{"compound": "NiZnInBi", "space_group": "P3m1", "method": "MACE-MPA-0 (machine-learned potential)", "shear modulus (Hill average) [GPa]": 25.10, "Young's modulus (Hill average) [GPa]": 65.71, "elastic constant C11 [GPa]": 88.43, "elastic constant C12 [GPa]": 41.39, "elastic constant C13 [GPa]": 37.90, "elastic constant C33 [GPa]": 105.4}
{"compound": "zinc-blende Si0.5Ge0.5", "space_group": "F-43m", "method": "LDA", "shear modulus (Hill average) [GPa]": 61.98, "Young's modulus (Hill average) [GPa]": 149.9, "elastic constant C11 [GPa]": 148.1, "elastic constant C12 [GPa]": 54.75, "elastic constant C44 [GPa]": 74.95, "Poisson's ratio (Hill average)": 0.209}